formula & symmetry & system & method & remark & result \\
\hline
orthorhombic antimony selenide & - & Bi incorporated on the Se sublattice (BiSe), 4c Wyckoff site, 3 Sb neighbors, mean distance 2.87 Å & r2SCAN+rVV10 & - & Bader charge of the Bi atom (defect charge +1) 0.40 e; Bader charge of the Bi atom (defect charge -1) -0.04 e \\
wurtzite CdS & P63mc & Bi on S's site & r2SCAN+rVV10 & - & Bader charge of the Bi atom (defect charge +3) 0.70 e; Bader charge of the Bi atom (defect charge +1) -0.12 e; Bader charge of the Bi atom (defect charge 0) -0.35 e; Bader charge of the Bi atom (defect charge -1) -0.56 e \\
tetragonal barium titanate & - & Bi incorporated on the Ti sublattice (BiTi) & DFT (r2SCAN) & the perfect host is probably unstable at 0 K & Bader charge of the Bi atom (defect charge +1) 2.64 e; Bader charge of the Bi atom (defect charge -1) 1.98 e \\